Crystal & Space group & Case & Method & Remark & Result \\
\hline
Sc3AlN4 & Pm-3m & +4.5% biaxial strain in the (001) plane & r2SCAN & - & energy relative to the unstrained structure 52.35 meV per atom; mean in-plane stress σ$_{∥}$ (positive = tensile) 15.76 GPa \\
Mn2FeGa & F-43m & -3% biaxial strain in the (001) plane, other dimensions held & HSE12 & doubtful & energy relative to the unstrained structure 18.72 meV per atom; mean in-plane stress σ$_{∥}$ (positive = tensile) -6.709 GPa \\
AgKO$_{2}$ & C2/c & under biaxial strain of +1.5% in the (001) plane, other dimensions fixed & r2SCAN & - & energy relative to the unstrained structure 1.605 meV per atom; mean in-plane stress σ$_{∥}$ (positive = tensile) 0.836 GPa \\
Pb$_{3}$Sn$_{3}$S$_{2}$Se$_{4}$ & C2 & +1% biaxial strain parallel to (010) & PET-OMat-S (machine-learned potential) & - & energy relative to the unstrained structure 1.368 meV per atom; mean in-plane stress σ$_{∥}$ (positive = tensile) 0.780 GPa \\
SnGe$_{4}$SSe$_{4}$ & R3m & -1% strain applied along the [0001] axis & LDA & doubtful: it relaxed to a cell whose proportions differ from the given one's by over 8% & energy relative to the unstrained structure 0.368 meV per atom; longitudinal stress in uniaxial tension (+) or compression (−) -0.524 GPa \\
Al$_{6}$P$_{2}$AsSb$_{3}$ & P3m1 & -3% biaxial strain parallel to (11$\bar{2}$0) & optB88-vdW & - & energy relative to the unstrained structure 18.57 meV per atom; mean in-plane stress σ$_{∥}$ (positive = tensile) -3.774 GPa \\
Hf$_{3}$SSe$_{2}$Te$_{3}$ & P3m1 & -1.5% biaxial strain parallel to (0001) & r2SCAN+D3(BJ) & doubtful & energy relative to the unstrained structure 4.035 meV per atom \\
Ca$_{3}$Sr$_{3}$GeO$_{8}$ & C2/m & under biaxial strain of +3% in the (001) plane, other dimensions fixed & PBEsol & - & energy relative to the unstrained structure 19.89 meV per atom; mean in-plane stress σ$_{∥}$ (positive = tensile) 6.452 GPa \\
LiIrBi2O6 & R3 & -3.6% biaxial strain in the (11-20) plane, other dimensions held & PET-OMat-S (machine-learned potential) & - & energy relative to the unstrained structure 16.41 meV per atom; mean in-plane stress σ$_{∥}$ (positive = tensile) -6.089 GPa \\
Sr2AsBr & R-3m & +3.6% biaxial strain in the (0001) plane, other dimensions held & r2SCAN & - & energy relative to the unstrained structure 20.47 meV per atom; mean in-plane stress σ$_{∥}$ (positive = tensile) 2.551 GPa \\
ZrS$_{3}$ & P2$_{1}$/m & -1.2% biaxial strain parallel to (001) & rev-vdW-DF2 & - & energy relative to the unstrained structure 2.743 meV per atom; mean in-plane stress σ$_{∥}$ (positive = tensile) -1.785 GPa \\
fluorite-type CoSi2 & Fm-3m & +2.25% shear strain between [110] and [001] & PET-OMat-S (machine-learned potential) & - & energy relative to the unstrained structure 1.889 meV per atom; shearing stress 2.035 GPa \\
GaBP$_{2}$ & R3m & +3% strain applied along the [1$\bar{1}$00] axis & r2SCAN+D4 & - & energy relative to the unstrained structure 8.170 meV per atom; longitudinal stress in uniaxial tension (+) or compression (−) 5.520 GPa \\
chalcopyrite SnZnSb$_{2}$ & - & -3% strain applied along the [110] axis & vdW-DF-C09 & - & energy relative to the unstrained structure 6.159 meV per atom; longitudinal stress in uniaxial tension (+) or compression (−) -2.039 GPa \\
Sn$_{2}$ZrS$_{4}$Se$_{2}$ & Cm & +1.5% biaxial strain parallel to (010) & rVV10 & - & energy relative to the unstrained structure 2.285 meV per atom; mean in-plane stress σ$_{∥}$ (positive = tensile) 0.953 GPa \\
PdSb$_{2}$ & Pnnm & +1.2% strain applied along the [010] axis & PET-OMAD-S (machine-learned potential) & - & energy relative to the unstrained structure 1.064 meV per atom; longitudinal stress in uniaxial tension (+) or compression (−) 1.249 GPa \\
Hf$_{3}$MgN$_{4}$ & Pm$\bar{3}$m & sheared by +3.6% between the [001] and [110] axes & PET-OMAD-S (machine-learned potential) & - & energy relative to the unstrained structure 7.177 meV per atom; shearing stress 5.796 GPa \\
InGaPSb & Pmm2 & +3% biaxial strain in the (100) plane, other dimensions held & r2SCAN & - & energy relative to the unstrained structure 20.33 meV per atom; mean in-plane stress σ$_{∥}$ (positive = tensile) 3.838 GPa \\
gamma-PbCsI$_{3}$ & - & -0.8% strain applied along the [100] axis & PBEsol & - & energy relative to the unstrained structure 0.077 meV per atom; longitudinal stress in uniaxial tension (+) or compression (−) -0.075 GPa \\
hcp Au & - & +1% strain applied along the [11$\bar{2}$0] axis & SevenNet-0 (machine-learned potential) & - & energy relative to the unstrained structure 0.154 meV per atom; longitudinal stress in uniaxial tension (+) or compression (−) 0.260 GPa \\
Zn$_{2}$SSe & P$\bar{4}$m2 & +1.6% biaxial strain parallel to (001) & PBEsol & - & energy relative to the unstrained structure 2.746 meV per atom; mean in-plane stress σ$_{∥}$ (positive = tensile) 1.308 GPa \\
PtLaSbO$_{6}$ & P312 & -0.8% biaxial strain parallel to (0001) & PBEsol & - & energy relative to the unstrained structure 1.356 meV per atom; mean in-plane stress σ$_{∥}$ (positive = tensile) -1.965 GPa \\
Ca4SSe3 & Cmmm & -3.6% biaxial strain in the (001) plane & r2SCAN & - & energy relative to the unstrained structure 25.21 meV per atom; mean in-plane stress σ$_{∥}$ (positive = tensile) -4.675 GPa \\
ZnCuAgSiSe$_{4}$ & I$\bar{4}$ & -0.5% biaxial strain parallel to (100) & PET-MAD-S 1.6 (machine-learned potential) & - & energy relative to the unstrained structure 0.264 meV per atom; mean in-plane stress σ$_{∥}$ (positive = tensile) -0.353 GPa \\